Computed values

| Compound | Space group | Functional | 5d orbital population per Hg atom (occupied states) | Occupied Hg 5d band centre relative to the VBM [eV] | 3d orbital population per Zn atom (occupied states) | Occupied Zn 3d band centre relative to the VBM [eV] | 2p orbital population per O atom (occupied states) | Occupied O 2p band centre relative to the VBM [eV] |
|---|---|---|---|---|---|---|---|---|
| ordered Hg₀.₂₅Zn₀.₇₅O | Pmn2₁ | r2SCAN meta-GGA | 9.9 | -5.44 | 9.9 | -4.62 | 5.3 | -3.00 |